## W2Ti2S7Se in Cm
rev-vdW-DF2 results
DOS near E_F (about ±0.4 eV): 0.513 states/eV per atom

## Co4NiSi10 in I4/mmm
DFT (r2SCAN) results
DOS near E_F (about ±0.4 eV): 0.259 states/eV per atom

## Hf3Se8Ta2Te2 in P3m1
PBE+D3(BJ) results
DOS near E_F (about ±0.4 eV): 0.381 states/eV per atom

## TiPt3Se8 in C2/m, -1.2% biaxial strain in the (100) plane
r²SCAN+D3(BJ) results
DOS near E_F (about ±0.4 eV): 0.234 states/eV per atom
strain energy: 2.268 meV per atom
average in-plane stress (tensile positive): -1.560 GPa

## Ta2TiW in C2/c
DFT-PBE results
DOS near E_F (about ±0.4 eV): 1.252 states/eV per atom

## ordered Ba0.5Sr0.5O10 in P422, -1% uniaxial strain along [110]
PBE+D3(BJ) results
DOS near E_F (about ±0.4 eV): 0.586 states/eV per atom
strain energy: 0.221 meV per atom
σ_uniaxial (tensile > 0): -0.347 GPa

## ZrWGe4 in P2
optB88-vdW results
DOS near E_F (about ±0.4 eV): 0.352 states/eV per atom

## ordered Hf0.5Zr0.5N in P3m1
DFT-PBE results
DOS near E_F (about ±0.4 eV): 0.255 states/eV per atom